{"compound": "MgSrPF", "space_group": "No. 129", "method": "r²SCAN", "theoretical smallest valence-to-conduction band separation at the same k-point [eV]": 2.18}
{"compound": "Cu3SrBa2O7(103) surface", "space_group": "No. 47", "method": "r²SCAN", "vacuum work function [eV]": 5.07}
{"compound": "HfO2", "space_group": "No. 60", "system": "NM calculation", "method": "r2SCAN+rVV10", "theoretical E_g [eV]": 5.33, "experiment": "HfO2 (phase not stated): band gap = 5.68 eV (approximate value)"}
{"compound": "V5InO12", "space_group": "No. 15", "method": "r2SCAN+U", "net magnetic moment μ [μB per atom]": 0.00}